First-principles data

When nitrogen replacing oxygen (N_O) in monoclinic zirconium dioxide (3-coordinate O site, mean O–Zr bond length 2.09 Å, spin-only moments 1 μB (charge +2) and 0 μB (charge +1), charge +1 in a higher-lying local minimum) is calculated with HISS (remark: it has rearranged away from the named sites; one charge is never the lowest (negative U); the host also self-traps holes; such barriers missed their lab check, and real ones can be far lower), the Marcus barrier for hole capture in charge state +1 is 0.25 eV.
When the sulfur–vacancy complex (S_O–Vac_Ga) in β-gallium(III) oxide (space group C2/m) (with the Ga site 4-coordinated by O (⟨d⟩ = 1.84 Å) and the O site 3-coordinated by Ga (⟨d⟩ = 1.91 Å), net spin moment 0 μ_B at q = -1, 1 μ_B at q = -2, q = -1 metastable) is calculated with HSE06 (remark: the same atoms are lower as another defect; a lower electronic state was found; one charge is never the lowest (negative U); one vibration describes it poorly; from an extrapolated curve; such barriers missed their lab check, and real ones can be far lower), the Marcus barrier height for electron trapping at the defect with charge -1 is 0.12 eV.
We ran DD-r2SCAN on the gallium–vacancy complex (Ga_Zn–Vac_In) in IGZO (InGaZnO4) (space group P2/m) (with an ordered cation distribution, In sublattice site surrounded by 6 O at 2.19 Å on average, net spin moment 2 μB when the charge is 0 and 1 μB when it is -1) (remark: one charge is never the lowest (negative U); the same atoms are lower as another defect; such barriers missed their lab check, and real ones can be far lower) and found that its Marcus barrier height for electron trapping at the defect with charge 0 is 0.28 eV and its Marcus barrier for hole capture in charge state -1 is 0.00 eV.
When palladium replacing titanium (Pd_Ti) in rutile titanium dioxide (spin magnetic moments of 1 and 0 μB in charge states +1 and 0, respectively) is calculated with DD-r2SCAN (remark: the same atoms are lower as another defect; depends on the cell's size; from an extrapolated curve; such barriers missed their lab check, and real ones can be far lower), the Marcus barrier height for electron trapping at the defect with charge +1 is 1.09 eV.
When the fluorine–vacancy complex (F_C–Vac_C) in 4H-silicon carbide (space group P6_3mc) (both defects at cubic (k) sites of the C sublattice, net magnetic moment 1 μB when the charge is 0 and 0 μB when it is -1) is calculated with HSE06 (remark: other motions may carry the capture; the carrier changes its orbital on the way; one vibration describes it poorly; such barriers missed their lab check, and real ones can be far lower), the Marcus barrier height for electron trapping at the defect with charge 0 is 0.04 eV.
When C on O's site next to interstitial Cu in α-quartz SiO2 (space group P3221) (net spin 1 μB at charge 0 and 0 μB at charge -1, in a metastable form at charge 0) is calculated with DD-r2SCAN (remark: one vibration describes it poorly; such barriers missed their lab check, and real ones can be far lower), the Marcus barrier height for electron trapping at the defect with charge 0 is 1.52 eV.
We ran HSE06 on the manganese–vacancy complex (Mn_Ga–Vac_N) in gallium nitride (GaN) (spin magnetic moments of 3 and 4 μB in charge states +2 and +1, respectively) (remark: such barriers missed their lab check, and real ones can be far lower) and found that its Marcus barrier height for electron trapping at the defect with charge +2 is 1.24 eV, its classical barrier for hole capture at charge state +1 (configuration-coordinate diagram) is 0.00 eV and its Marcus barrier for hole capture in charge state +1 is 0.00 eV.
We ran HISS on cobalt replacing boron (Co_B) in c-boron nitride (spin magnetic moments of 2 and 3 μB in charge states 0 and -1, respectively) (remark: such barriers missed their lab check, and real ones can be far lower) and found that its Marcus barrier for hole capture in charge state -1 is 1.28 eV.
We ran DD-r2SCAN on an arsenic vacancy defect (Vac_As) in aluminum arsenide (AlAs) (spin magnetic moments of 0 and 1 μB in charge states +3 and +2, respectively) (remark: one charge is never the lowest (negative U); other motions may carry the capture; such barriers missed their lab check, and real ones can be far lower) and found that its Marcus barrier height for electron trapping at the defect with charge +3 is 0.84 eV.
When the indium–platinum complex (In_Si–Pt_Si) in silicon (Si) (spin magnetic moments of 0 and 1 μB in charge states +1 and 0, respectively) is calculated with HISS (remark: such barriers missed their lab check, and real ones can be far lower), the Marcus barrier height for electron trapping at the defect with charge +1 is 0.85 eV and the Marcus barrier for hole capture in charge state 0 is 0.14 eV.
We ran HISS on As on Ge's site next to a vacancy of Ge in diamond-cubic Ge (space group Fd-3m) (net spin 1 μB at charge 0 and 0 μB at charge -1) (remark: the spin is unsure; a lower electronic state was found; such barriers missed their lab check, and real ones can be far lower) and found that its Marcus barrier for hole capture in charge state -1 is 0.04 eV.
When the fluorine–hydrogen complex (F_O–H_i) in HZO (HfZrO4) (space group Pc) (1Hf+2Zr-coordinated O site (mean 2.11 Å), net spin polarization 1 μB in the -1 charge state and 0 μB in the -2 charge state) is calculated with r2SCAN (remark: one charge is never the lowest (negative U); one vibration describes it poorly; the host also self-traps holes; from an extrapolated curve; such barriers missed their lab check, and real ones can be far lower), the Marcus barrier for hole capture in charge state -2 is 1.05 eV.